crystal & case & functional & remark & result \\
\hline
Ti at a Σ = 13 (320)[001] symmetric tilt GB in face-centred cubic Cu & one Cu atom replaced by solute per 0.69 nm² of GB, 1.7 Å from the boundary plane & r2SCAN & this method missed its lab check & segregation energy relative to a substitutional site in bulk Cu (negative = favorable segregation) -0.23 eV \\
cleavage of hydrogen from surface-bound SiH2Cl, with SiHCl and H both staying adsorbed, on Mo5Si3(110) terminated by silicon & - & harmonic transition-state theory on RPBE//rev-vdW-DF2 & - & base-10 logarithm of the forward reaction rate constant in s⁻¹ at 200 °C 5.5; base-10 logarithm of the forward reaction rate constant in s⁻¹ at 300 °C 6.9; base-10 logarithm of the forward reaction rate constant in s⁻¹ at 400 °C 7.9; log10 of the reverse reaction rate per site in s⁻¹ at unit coverages and 300 °C 6.0 \\
β-Si3N4(0001) with 6.0 F and 6.0 NH per nm² & ligand transfer F* + SiCl4 → Cl* + SiFCl3, which hands Cl to a top Si atom (originally bonded to 3 N and 1 F), 1.50 nm² cell & ωB97M-V//r2SCAN+rVV10 with a CCSD(T) cluster correction & r2SCAN+rVV10 missed its lab check on barriers & intrinsic barrier from the adsorbed state 2.55 eV; ΔETS (relative to the separated reactants) 2.15 eV; reverse barrier from the adsorbed products 2.50 eV; overall activation barrier including product desorption (maximum energy increase from any state to a subsequent one) 2.55 eV \\
organosilicate glass (SiCOH) with 25% of its bridges as Si-CH2-Si (Si32C16O48H32 model) & one NO molecule, bottleneck site of one cell, centred 1.35 Å from the nearest atom of the original gas-free glass, encircled by 8 Si, 2 C and 6 O ring atoms, nearest contact oxygen to hydrogen at 2.33 Å & r2SCAN on r2SCAN+rVV10 geometries & not checked against measurements; the glass is a bond-switching model; the search can miss sites where the gas takes an electron or reacts & permeation barrier (highest point on the lowest-barrier path through the glass, relative to the free gas) 0.56 eV \\
SiOCH model surface of methylated a-SiO2 (2.8 Si-CH3/nm², 1.4 OH/nm²) & reaction O-H* + MoCl5 → O-MoCl4* + HCl at a full inhibitor layer of bis(dimethylamino)dimethylsilane (bound by SiMe2(NMe2)2 + H* → SiC4H12N* + C2H7N; 0.7 per nm²), A = 1.45 nm² per cell & r2SCAN+rVV10 & its electronic state is in doubt; one patch of a glass that a learned potential made; the slab may have a lower form & Bader charge of the reacting O atom at the transition state -1.39 e; Bader charge of the reacting H atom at the transition state 0.48 e; Bader charge of the reacting Mo atom at the transition state 2.13 e; Bader charge of the reacting Cl atom at the transition state -0.46 e \\
decomposition of adsorbed CHCNCH to adsorbed CHNC and adsorbed CH on the Ir(111) surface & - & rev-vdW-DF2 & - & C···C distance in the TS, breaking bond 1.89 angstrom; rigid-slab imaginary frequency at the first-order saddle point, given as a positive number 556 cm⁻¹; q_Bader(ads) at the TS -0.57 e; zero-point energy correction to the forward activation energy -0.08 eV \\
wurtzite AlN with substitutional Si (8.33% of cations) and substitutional C (8.33% of anions) & no applied stress, one SQS realization with cell contents Al44Si4C4N44, uniformly poled (one domain) & r2SCAN+rVV10 & not checked against measurements & elastic tensor component C11 412 GPa; elastic tensor component C12 139 GPa; elastic tensor component C13 106 GPa; elastic tensor component C33 383 GPa; elastic tensor component C44 124 GPa \\
the gas-phase dissociation MoF(OH) → MoF + OH & - & ωB97M-V//ωB97X-D3(BJ) & not checked against measurements & energy required to break the bond at T = 0 K 4.17 eV \\
low-density non-crystalline InGaZnO4 (mass density 5.24 g/cm³) & O atom (neighbours Ga at 1.82 Å (which has 4 O), In at 2.10 Å (4 O), In at 2.12 Å (5 O); 3.36 Å from the defect) at an O vacancy holding one H (charge 0; as H on metal; the missing O was bonded to 1 In and 2 Zn; nearest metals Zn at 1.8 Å, In at 1.9 Å, Zn at 2.1 Å, Zn at 2.5 Å and Zn at 3.2 Å) & r2SCAN & not checked against measurements; a learned potential made the glass; this form is never the stable one in HSE06 & ¹⁷O isotropic hfcc -56.3 MHz; smallest-magnitude ¹⁷O A-tensor principal component -45.4 MHz; principal value of A(¹⁷O) with the second-largest magnitude -45.4 MHz; largest-magnitude principal value of the ¹⁷O hyperfine tensor -78.0 MHz \\
gaseous GeF4 & - & PBE0-D3(BJ) & - & permanent electric dipole moment 0.00 D; orbital energy of the HOMO -12.75 eV; calculated energy difference between the LUMO and the HOMO 10.66 eV; zero point energy 25.7 kJ mol⁻¹; standard molar entropy S°_m(298 K) 303 J/(mol K); harmonic wavenumber of the strongest infrared band 795 cm⁻¹ \\
Σ53 (720)[001] symmetric tilt grain boundary in fcc Rh & - & r2SCAN & - & r_max of interstitial sites (site centre to nearest nucleus) 2.17 angstrom \\
uncovered Pt(111) substrate & one impact of a neutral 6.8 eV Xe atom, approach at 30° from perpendicular, extrapolated incoming path passing two first-layer Pt atoms at 1.76 and 1.02 Å, target temperature 0 K, depth increasing inward from the highest host atom & r2SCAN molecular dynamics & one trajectory, not a mean & depth z of the projectile 1.3 fs into the simulation -4.41 angstrom; depth z of the projectile 24 fs into the simulation -3.78 angstrom; depth z of the projectile 44.4 fs into the simulation -3.21 angstrom; depth z of the projectile 64.9 fs into the simulation -2.65 angstrom; depth z of the projectile 86.5 fs into the simulation -2.11 angstrom; depth z of the projectile 96.5 fs into the simulation -1.92 angstrom \\
gaseous Ir(SiH3)(CO)3 & name: tricarbonyl(silyl)iridium & ωB97M-V//ωB97X-D3(BJ) & not checked against measurements & vertical ionization energy 8.60 eV; IE_ad 8.23 eV; vertical electron affinity (VEA) 1.46 eV; adiabatic electron affinity EA_ad 1.87 eV; vertical electron detachment energy of the anion 2.65 eV \\
AlClI adsorbed on Al-terminated Al3Ti(110) & - & optB88-vdW//rev-vdW-DF2 & the same calculation in rev-vdW-DF2 missed its lab check & formation energy relative to Al(s), HCl(g), HI(g) and H2(g) -3.67 eV \\
oxidative attack of aqueous H2O2 on the Ge–Si bond of the Ge(OSiH3)3-SiH3 cluster used to model SiGe below its native oxide & 3 extra explicit H2O, [etchant] = 1 M, multistep oxidation pathway & r2SCAN-D4/SMD//B3LYP-D4 & this method missed its lab check; ωB97M-V's barriers for Ge and SiGe are far above those from measured etch rates & ΔG‡ at 25 °C (maximum rise in G from the reactants or any prior minimum) 63.2 kJ mol⁻¹; log10(k_Eyring/s⁻¹) per bond at 25 °C with 1 mol/L etchant 1.7 \\
single interstitial Al atom in a-GeO2 & +1 charge state, Fermi level at the middle of the gap, averaged over supercells using the most stable site in each & r2SCAN & not checked against measurements; a learned potential made the glass & formation energy in the Al-rich limit (bulk Al reference) -4.33 eV; solution energy relative to an isolated Al atom -7.92 eV \\
amorphous SiOCN with 11 at.% H (Si40O40N18C10H14 model) & one NH3 molecule, most favorable site in one cell, center to nearest glass atom 2.4 Å before insertion, shortest contact after insertion 2.04 Å for H–O, no thermal motion & r2SCAN+rVV10 & the glass is a bond-switching model & q_Bader(molecule) 0.06 e; largest bond distance within the molecule 1.026 angstrom; max. glass-atom displacement 0.31 angstrom; deformation energy of the glass 0.79 eV \\
gas-phase reaction SiMe2(NMe2)2 → SiMe(NMe2)2 + Me & - & ωB97M(2)//PBE0-D3(BJ) & - & bond-breaking enthalpy at 298 K 390.3 kJ mol⁻¹ \\
near-interface W_Ga plus F in an a-Al2O3/a-InGaZnO4 stack & 2.4 Å from interface 1 on the amorphous InGaZnO4 side & HISS & one site in one model; shallow levels aren't counted; includes a wider rearrangement of the stack & charge state stable throughout the band gap of amorphous InGaZnO4 2 e \\
hafnon (HfSiO4) & Mg_i, at the lowest point of the migration energy curve & HSE06 & not checked against measurements & relaxation volume of the defect with charge +2, electron chemical potential at the VBM 8.6 Å^3; V_rel (q = +2, EF = CBM) 16.5 Å^3 \\
near-interface O vacancy in Al2O3/4H-SiC(0001) & 2.9 Å into the amorphous Al2O3 from interface 1, the Si face, (0001), of 4H-SiC against Al2O3, at a site bonded to 3 Al, Fermi level at the VBM of 4H-SiC, against O2 molecules & r2SCAN & one site in one model; includes a wider rearrangement of the stack; not converged with the cell's size; a lower structure may be missing; not checked against measurements & E_f (q = +2) 3.82 eV \\
unsupported (111) nanosheet comprising 3 cationic layers of m-ZrO2 (P21/c) & 49 Å² surface cell, 4 × (one O swapped for 2 F) on each of the top and bottom faces & HSE06 on r2SCAN+rVV10 geometries & this method missed its lab check; the k-mesh can miss a band edge & ionisation energy from the bulk band edge (mean of both faces) 10.45 eV \\
bare (110) face of tungsten & reaction Mo(CO)6 → Mo(CO)5* + CO* at a full inhibitor layer of trichloro(propyl)silane (bound by Si(nPr)Cl3 → SiC3H7* + 3 Cl*; 1.3 per nm²), less one molecule per cell,, 1.48 nm² surface unit cell, gas-phase pressure of 10 Pa & transition-state theory on optB88-vdW//r2SCAN+rVV10 & not checked against measurements; from a constrained structure, not a true saddle; with estimated vibrations & lg(k_rev/s⁻¹), T = 250 °C 12.6; log10 of the probability of reaction per gas-surface collision at 250 °C 0.0 \\
free pair of neutral neon and zinc atoms & lowest-lying state found, classical elastic scattering, repulsive part of the interaction, vs. relative kinetic energy & scalar-relativistic PBE0 & not checked against measurements & momentum-transfer cross section at 100 eV 2.67 Å²; momentum-transfer cross section at 300 eV 1.54 Å²; momentum-transfer cross section at 1000 eV 0.721 Å²; momentum-transfer cross section at 3000 eV 0.330 Å² \\
amorphous In-Ga oxide (In:Ga = 1:1) & Ga atom (bonded to 4 O at 1.81 to 1.89 Å) (the higher in coupling of 2 such), defect-free, quenched sample 2 & r2SCAN with semicore states & such values missed their lab check; a learned potential made the glass & ⁷¹Ga quadrupole coupling constant (C_Q) 23.2 MHz \\
free pair of neutral scandium and tellurium atoms & b = 0 trajectory on the lowest electronic state found, as a function of relative translational energy & scalar-relativistic r2SCAN & not checked against measurements & apsis of the collision at 1000 eV 0.609 angstrom; apsis of the collision at 3000 eV 0.420 angstrom \\
gas-phase dissociation Ir(allyl)⁻ → Ir + allyl⁻ & - & ωB97M-V//ωB97X-D3(BJ) & not checked against measurements; unsure, as CCSD(T) disagrees; includes a large, rough spin-orbit shift & reaction energy for dissociation at 0 K 3.08 eV \\
interstitial H in amorphous Ga-Zn-O with an Ga/Zn atomic ratio of 1/2 & average over samples, Fermi energy at the conduction band bottom, with respect to ½H2 & DD-PBE0 & a learned potential made the glass; not checked against measurements & E_f at the most stable site (q = +1) -0.26 eV; lowest formation energy over sites at charge -1, considering only hydride configurations at -1 -0.41 eV \\
dissociation of adsorbed BH2F into adsorbed BHF and H on Mo(111) & - & optB88-vdW//rev-vdW-DF2 & the same calculation in rev-vdW-DF2 missed its lab check & activation energy (Ea) relative to the adsorbed reactant state 0.26 eV; apparent activation energy relative to the gas-phase reactant -1.55 eV \\
bare wurtzite ZnO(10-10) & ordered monolayer of the thiol C10H5F17S (R-SH → RS* + H*, R = 1H,1H,2H,2H-perfluorodecyl, H* on a surface anion), coverage 1.99 molecules nm⁻², 1 per surface cell & optB88-vdW on rev-vdW-DF2 geometries & this kind of calculation missed its lab check; such changes were mostly too negative & coating-induced vacuum level shift without band bending -0.33 eV \\
pristine TiN(100) & reaction Mo(C6H6)2 → C12H11Mo* + H* (by C-H scission, on the surface's metal atoms) at a full inhibitor layer of bis(dimethylamino)dimethylsilane (bound by SiMe2(NMe2)2 → SiC4H12N* + C2H6N*; 1.1 per nm²), 1.78 nm² surface unit cell, gas-phase pressure of 10 Pa & transition-state theory on optB88-vdW//r2SCAN+rVV10 & not checked against measurements; from a constrained structure, not a true saddle; its electronic state is in doubt; with estimated vibrations & Arrhenius activation energy referenced to the adsorbed state at 250 °C 1.89 eV; log10(k/s⁻¹) from the adsorbed state at 250 °C -5.4 \\
exchange reaction HfF4(g) + AlCl3(g) → HfClF3(g) + AlCl2F(g) & - & CCSD(T)//ωB97X-D3(BJ) & not checked against measurements & enthalpy of reaction at 298 K -5.4 kJ mol⁻¹ \\